Simulation summary

| Compound | System | Theory | Remark | Mean Bader charge on the bonded Si neighbors before the kick [e] |
|---|---|---|---|---|
| Si(100)-(2×1) with OH- and H-capped dimer ends, the OH ends all on one side of the row | recoil ejection of H from the surface, PKA: H with 1 H–Si bond to the surface, depth from topmost atom: 0.64 Å, direction: outward normal, cell: 1.18 nm², temperature: 0 K | r2SCAN | Bader's method divides the host's own bonds unreliably | 0.57 |